First-principles data

1. hexagonal KSbSr in P6$_{3}$/mmc, (10$\bar{1}$0) surface plane, 5.0 Å thick film: r2SCAN+D3(BJ)-ATM+SOC conduction band minimum below the vacuum level 3.29 eV
2. monoclinic Ca$_{4}$O$_{5}$Sr in C2/m, (010) surface plane, 6.8 Å thick film: r2SCAN conduction band minimum below the vacuum level 1.06 eV
3. orthorhombic PbSn$_{2}$Te$_{3}$ in Immm, (010) surface plane, 9.5 Å thick film: PBEsol conduction band minimum below the vacuum level 3.86 eV
4. trigonal Ga$_{2}$In$_{2}$PSb$_{3}$ in P3m1, (11$\bar{2}$0) surface plane, 4.3 Å thick film: HSE06 conduction band minimum below the vacuum level 3.51 eV
5. tetragonal AlGa$_{2}$NP$_{2}$ in I$\bar{4}$m2, (100) surface plane, 7.3 Å thick film: r2SCAN+D3(BJ) conduction band minimum below the vacuum level 4.30 eV
6. ClH$_{2}$La, two-dimensional crystal: r2SCAN conduction band minimum below the vacuum level 3.84 eV
7. monoclinic Bi$_{2}$Sb$_{4}$Se$_{3}$Te$_{6}$ in Cm, two-dimensional crystal, number of layers: 1: HSE12s (remark: doubtful) conduction band minimum below the vacuum level 4.37 eV
8. rhombohedral S$_{2}$Sb$_{2}$Te in R$\bar{3}$m, two-dimensional crystal, number of layers: 1: r2SCAN+D4 conduction band minimum below the vacuum level 4.80 eV